DFT results

non-crystalline InGaZnO4 carrying 6.9 OH per nm² of surface, C atom (in C11H24N3Zr; bonded to 3 H and N; one of 6 alike) of reacted ZrCp(NMe2)3 (turned into C11H24N3Zr (with H from the slab, on Ga and O)), areal coverage of 0.86 per square nanometer
functional: r2SCAN on r2SCAN+rVV10 geometries
remark: one small patch, and a learned potential made the glass; the surface is metastable, as it has a lower form; other products may be lower
ground-state Bader charge of C: 0.37 e
Bader charge of C with the core hole (hole charge included): -0.79 e
gain in QTAIM electron population of the adsorbate due to the core hole (exaggerates the charge transfer): 0.10
spread of initial-state C 1s binding-energy shifts over like sites (maximum minus minimum): 0.34 eV

amorphous Al2O3 with a surface fluorine density of 7.2 nm⁻², C atom (bonded to O and Co; C-O 1.15 Å, C-Co 1.73 Å) of intact adsorbed CoCp(CO)2, areal coverage of 0.90 per square nanometer
functional: r2SCAN on r2SCAN+rVV10 geometries
remark: one small patch, and a learned potential made the glass; the surface is metastable, as it has a lower form; a bond of the surface opens
ground-state Bader charge of C: 0.98 e
Bader charge of C with the core hole (hole charge included): 0.40 e
gain in QTAIM electron population of the adsorbate due to the core hole (exaggerates the charge transfer): 0.06

4H-SiC (space group P63mc), B on Si's site next to interstitial O, 4H polytype, charge -1, on the Si site with 4 C at 1.89 to 1.90 Å
functional: r2SCAN
net Bader charge of one carbon atom located 1.8 Å from the centre of the defect: -2.56 e
net Bader charge of one carbon atom located 2.0 Å from the centre of the defect: -1.52 e
average net Bader charge of 2 carbon atoms at a distance of 2.1 Å from the defect centre: -2.61 e
net Bader charge of one silicon atom located 2.5 Å from the centre of the defect: 2.70 e
average net Bader charge of 2 silicon atoms at a distance of 2.9 Å from the defect centre: 2.75 e
average net Bader charge of 3 silicon atoms at a distance of 3.1 Å from the defect centre: 2.76 e

clean Ru(0001), C atom (in C3H7Cl2Si; bonded to 2 H and 2 C) of reacted Si(nPr)Cl3 (split into C3H7Cl2Si (on Ru) and Cl (on Ru)), areal coverage of 0.99 per square nanometer
functional: r2SCAN on r2SCAN+rVV10 geometries
remark: other products may be lower
ground-state Bader charge of C: 0.08 e
Bader charge of C with the core hole (hole charge included): -1.06 e
gain in QTAIM electron population of the adsorbate due to the core hole (exaggerates the charge transfer): 0.54